Crystal	Symmetry	Case	Method	Remark	Result
monoclinic As₃MoPTa₃	Cm	neutral Ta-site vacancy (V_{Ta}) (site 1 of 3), 24-atom supercell	HISS	-	density of states within about 0.4 eV of the Fermi level 0.230 states/eV per atom
monoclinic CrF₈Sc₂(110) surface	C2/m	5.1 Å thick film	r²SCAN	-	ionization potential 5.91 eV
Ti4Nb4Zn	I4/mmm	(100) surface, 18.7 Å film	BEEF-vdW	-	work function 3.71 eV
cubic Cl₆Cs₂NaTi(110) surface	Fm3̄m	10.9 Å thick film	PBEsol	-	net moment 0.10 μB per atom
hexagonal CsLa₂O₄Rb	P6̄m2	neutral Cs-site vacancy (V_{Cs}), 32-atom supercell	HSE06	doubtful: the k-mesh, or the interpolation on it, may be too coarse	calculated widest gap near the Fermi level 4.384 eV
tetragonal C₂MnRuY	I4̄m2	neutral Mn-site vacancy (V_{Mn}), 25-atom supercell	HSE12	-	density of states within about 0.4 eV of the Fermi level 0.269 states/eV per atom; spin polarisation near the Fermi level 29.12 %; net spin moment of the cell 6.969 μB; largest spin moment on one atom 2.491 μB
tetragonal Ge₂IrLaMg(100) surface	I4̄m2	6.2 Å thick film	optB86b-vdW	doubtful: it includes the strain energy of another functional's geometry	surface energy 1.49 J/m²
Sr4In2Au6Sn3Ge5	Fmm2	-	optPBE-vdW	-	energy of formation -0.48 eV per atom
monoclinic Al₂Ti₅Zn	C2/m	Sn substituting for Al (Sn_{Al}), 1 out of 8	r²SCAN+rVV10+SOC	-	substitution energy 0.26 eV
monoclinic CoCu₅Ni₂	Pm	neutral Cu-site vacancy (V_{Cu}) (next to 10 Cu and 2 Ni), 32-atom supercell	HISS	doubtful: the cells may be in different spin or electronic states, so their differences needn't come from the stated change	density of states within about 0.4 eV of the Fermi level 0.217 states/eV per atom; spin polarisation near the Fermi level -8.56 %; net spin moment of the cell 14.29 μB; largest spin moment on one atom 1.916 μB
tetragonal CoCu₂Pt(110) surface	P4mm	3.8 Å thick film	PBEsol	-	mean distance to the nearest neighbour 2.408 Å; distance between the film's outermost nuclei 1.972 Å; shortest distance between two atoms 2.377 Å
F₄O₂Rb₂Te	-	slab cut parallel to the (110) plane, thickness ≈ 10 Å, indexed as {10-10} in the underlying hexagonal cell, Tl substituted for the outermost Rb	TASK	-	ionization potential 6.84 eV